Within r2SCAN+rVV10, a free-standing (101) film of 8 cation layers cut from polar orthorhombic (Pca21) Hf0.5Zr0.5O2 (polar axis c, Hf and Zr in alternate planes, with 1 × (O²⁻ added on the positive face and O²⁻ taken off on the negative face) per 37 Å² cell) (remark: not checked against measurements; includes the effect of the field from its faces' net charge; it may have no barrier to the lower form; only metastable) is found to have an excess stress per face along the cell's 5.04 Å edge (positive if tensile) of -0.61 N/m, an excess stress per face perpendicular to the cell's 5.04 Å edge (positive if tensile) of 5.15 N/m and a magnitude of the shear excess stress per face along the cell's 5.04 Å edge of 0.91 N/m.